Computed values

compound & symmetry & theory & direction-averaged coefficient of linear thermal expansion (CLTE) at room temperature [×10⁻⁶ K⁻¹] & full-QHA average linear expansion coefficient α at room temperature [×10⁻⁶ K⁻¹] & mode-averaged Grüneisen parameter ⟨γ⟩ at room temperature & rate of pressure rise with temperature at constant volume at room temperature [MPa/K] & relative volume increase due to zero-point motion [% of volume] & mean atomic volume V_at (T = 300 K) [A^3/atom] \\
\hline
Sn₃GeTe₄ & R3m & r2SCAN+rVV10 & 14.5 & 15.8 & 1.19 & 1.5 & 0.24 & 31.60 \\